Calculated properties

gallium(II) sulfide (R-3m), Fe_{S} center, 1/26 substitution by PET-OMat-S (machine-learned potential) (remark: doubtful: it includes the strain energy of another functional's geometry) → substitution energy 4.2 eV
Co3PtCu8Al2 (Pm) by DFT-PBEsol → volume 12 Å³ per atom